Calculated properties

Q: What does PBEsol on HSE06 geometries give for Ge on Al's site next to Si on Al's site in alpha-Al2O3 in R-3c (charge -1, spin 1/2, about C3 symmetry, nucleus: O with 3 Al at 1.80 to 1.87 Å and 1 Ge at 2.04 Å, 2.04 Å from the atom with the most spin, mean of 3 alike) (remark: this charge is never the stable one)?
A: The ¹⁷O hyperfine coupling (A$_{xx}$ + A$_{yy}$ + A$_{zz}$)/3 is 5.15 MHz, the ¹⁷O dipolar hyperfine coupling T (A∥ = a$_{iso}$ + 2T) is -3.60 MHz, the ¹⁷O quadrupolar coupling constant C$_{Q}$ is -2.15 MHz and the atomic spin population (Voronoi partitioning) is 0.026 electrons.

Task: estimate the DD-PBE0 on HSE06 geometries result for Ca on Hf's site next to a vacancy of O in monoclinic HfO2 in P21/c (charge +1, spin 1/2, on the O site with 3 Hf at a mean 2.08 Å, about C1 symmetry, nucleus: O with 3 Hf at 2.04 to 2.19 Å, 2.54 Å from the atom with the most spin) (remark: this charge is never the stable one).
Answer: ¹⁷O hyperfine coupling (A$_{xx}$ + A$_{yy}$ + A$_{zz}$)/3 -17.7 MHz, ¹⁷O dipolar hyperfine coupling T (A∥ = a$_{iso}$ + 2T) -16.6 MHz, ¹⁷O quadrupolar coupling constant C$_{Q}$ -1.86 MHz and atomic spin population (Voronoi partitioning) 0.096 electrons